With r2SCAN, we obtain for an O atom (bonded to 3 In and 1 Zn; 2.80 Å from the defect) at an O vacancy holding two H (charge 0; as two H on metals; the missing O was bonded to 2 In, 1 Ga and 1 Zn; nearest metals Ga at 2.1 Å, In at 2.2 Å, Zn at 2.3 Å, In at 2.5 Å and Zn at 3.2 Å) in InGaZnO4 in the amorphous state (remark: such values missed their lab check; a learned potential made the glass) a ¹⁷O NMR quadrupolar coupling parameter C_Q of -1.30 MHz and an electric field gradient asymmetry parameter of 0.89. With PBEsol ΔSCF on r2SCAN+rVV10 geometries, we obtain for a C atom (in C8H13Pt; bonded to 3 H and Pt, and to W of the surface) of reacted Pt(MeCp)Me3 (split into C8H13Pt (on W) and CH3 (on W)) on bare W(110) surface (0.88 nm⁻² coverage) (remark: not checked against measurements; other products may be lower) a C 1s core-electron binding energy shift ΔCEBE relative to C with 3 H and Pt as bonded neighbours in Pt(MeCp)Me3 vapour, after adding the work function of the surface without the adsorbate of -0.46 eV. With ωB97X-D3(BJ), we obtain for gaseous GeCl3(OSiH3)⁺ (doublet, cation of: trichloro(siloxy)germane) (remark: the ion is at best metastable) a maximum Cl-Ge-O angle of 113 °. With rev-vdW-DF2//r2SCAN+rVV10, we obtain for the reaction H(surface) + 1/2 I2(g) → I(surface) + 1/2 H2(g) on partially I-substituted Ge(111):H (one H per top Ge atom, 0.8 H nm⁻² exchanged for I) (surface unit cell of 1.25 nm²) (remark: r2SCAN+rVV10 missed its lab check on metals) a mean reaction energy between zero coverage and this coverage of -1.10 eV. With r2SCAN+rVV10//rev-vdW-DF2, we obtain for *CCHCHCCHC(C)O → *CCHCHCCHCC + *O over Rh(211) (remark: not checked against measurements; the slab's lower magnetic state isn't used) a ΔE of reaction with adsorbates at infinite separation of -0.22 eV. With r2SCAN ΔSCF, we obtain for an O atom (neighbours In at 2.08 Å (which has 6 O), In at 2.13 Å (6 O), In at 2.27 Å (5 O), In at 2.29 Å (6 O)) in In2O3 in the amorphous state (pristine, quenched model 4) (remark: not checked against measurements; a learned potential made the glass) an O 1s core-level shift (CLS) from the mean O binding energy in the pristine film of 0.16 eV. With LC-ωPBE-D3(BJ)/SMD//B3LYP-D4 with no outer waters, we obtain for the aqueous equilibrium [Fe(CN)4(H2O)2]²⁻ + CN⁻ ⇌ [Fe(CN)5(H2O)]³⁻ + H2O (ligand, in any protonation state: cyanide) (remark: the same calculation in ωB97M-V/SMD missed its lab check; the method's mean absolute error on like measurements is 8.8 log units; a species may have a lower form) a log10 of the stability constant at 25 °C of 11.9. Calculations on the reaction acac* + N2H4* → Hacac* + NH2NH* on Ru(10-15) (Hacac: acetylacetone (enol), acac: acetylacetonate) with optB88-vdW//rev-vdW-DF2 (remark: the same calculation in rev-vdW-DF2 missed its lab check) yield an activation barrier from reactants adsorbed at infinite separation of 0.53 eV. Calculations on Pca2₁ HfO2 with 12.5% Al on cation sites and 6.25% F on anion sites (fully relaxed, single Hf28Al4O60F4 SQS) with LDA (remark: not checked against measurements; a more distorted form of the stress-free polar phase is lower) yield a unit-cell parameter a of 5.186 angstrom, a unit-cell edge b of 4.930 angstrom and a lattice parameter c of 4.988 angstrom. Calculations on the gas-phase reaction Ca(OiPr)2 → CaH(OiPr) + Me2CO with transition-state theory on ωB97M(2)//ωB97M-V (remark: not checked against measurements; the saddle lies below the separated products) yield a base-10 logarithm of the high-pressure limiting rate constant (in s⁻¹) at 200 °C of -4.0, a base-10 logarithm of the high-pressure limiting rate constant (in s⁻¹) at 300 °C of 0.1 and a base-10 logarithm of the high-pressure limiting rate constant (in s⁻¹) at 400 °C of 2.9. Calculations on Ge-Ge scission by HF2⁻(aq) (Ge model cluster: Ge(GeH3)3-GeH3) (3 additional explicit water molecules, 1 M etchant, direct pathway without adduct formation) with r2SCAN-D4/SMD//B3LYP-D4 (remark: this method missed its lab check; ωB97M-V's barriers for Ge and SiGe are far above those from measured etch rates) yield a Gibbs free energy barrier at 25 °C (largest rise from the reactants or any preceding minimum) of 169.1 kJ/mol and a lg(k/s⁻¹) per bond from Eyring theory at 25 °C and c(etchant) = 1 mol/L of -16.8. Calculations on the post-reactive complex for TaF5 + SiH2I2 → TaF4I + SiH2FI (ligand exchange, gas phase) (S = 0) with ωB97X-D3(BJ) yield a Si-F bond distance (bond that forms during the reaction) of 1.66 angstrom and a Mayer bond order (MBO) of the Si–F bond created during the reaction of 0.84. Calculations on a gain peak (mostly the antisymmetric Si-O stretch of O bonded to two Si) in the infrared difference spectrum (after less before, reacting groups only, field normal to the surface, 20 cm-1 line width) of the step O-H* + SiMe2(NMe2)2 → O-SiMe(NMe2)2* + CH4 on SiO2(101) (α-cristobalite, 4.9 single silanols/nm²) (1.6 nm² supercell) with r2SCAN+rVV10 (remark: not checked against measurements; the product may have lower forms) yield an integrated absorption intensity A gained per cell, as for one IR line of equal height of 270 km/mol. Calculations on the gas-phase dissociative electron attachment e⁻ + Cu(acac)(N2) → Cu(N2) + acac⁻ (acac: acetylacetonato) with PBE0-D3(BJ)//ωB97X-D3(BJ) (remark: not checked against measurements; a ligand is only loosely held, with no true bond) yield a thermochemical threshold at 0 K of 1.36 eV. With r2SCAN ΔSCF on r2SCAN+rVV10 geometries, we obtain for a Mo atom (bonded to 6 C) of intact adsorbed Mo(CO)6 on Mo(110)-(2×1)-O (θ = 1/2, 3-fold hollow sites) (0.89 nm⁻² coverage) (remark: its lab check passed, but had no case like this; at best metastable, as a reacted form is lower; less sure for a transition metal in a compound) a Mo 3d5/2 binding energy (referenced to the Fermi level, calibrated to one measured line) of 227.92 eV, a ΔBE(Mo 3d5/2) vs. the substrate peak of 0.03 eV, an initial-state term of ΔEB(Mo 3d5/2) relative to the substrate line of -0.79 eV and a core-hole screening contribution to the Mo 3d5/2 BE shift relative to the substrate signal of 0.82 eV. With LAK on r2SCAN geometries, we obtain for an O atom (bonded to 3 In; 1.68 Å from the defect) at an O vacancy holding two H (charge +2; as one H on metal and a hydroxyl; the missing O was bonded to 2 In, 1 Ga and 1 Zn; nearest metals In at 2.1 Å, Zn at 2.2 Å, In at 2.2 Å, Ga at 2.4 Å and Ga at 3.7 Å) in amorphous In-Ga-Zn oxide (In:Ga:Zn = 10:1:1) (remark: such values missed their lab check; a learned potential made the glass) a ¹⁷O NMR quadrupolar coupling parameter C_Q of 4.75 MHz.